Computed values

At the r²SCAN+rVV10 level, the reaction O-H* + Hf(NEtMe)4 → O-Hf(NEtMe)3* + HNEtMe (first ligand exchange) on OH-terminated β-Ga₂O₃(010) with 5.8 terminal OH/nm² plus 5.8 bridging OH/nm² (1.37 nm² cell) shows a ZPE correction to the activation barrier, relative to the adsorbed state of -0.09 eV, a ZPE(TS) − ZPE(separated reactants) of -0.08 eV, a zero-point vibrational contribution to ΔE_ads in the pre-reaction state of 0.02 eV and a ZPE correction to the reaction energy, separated reactants → separated products of 0.04 eV.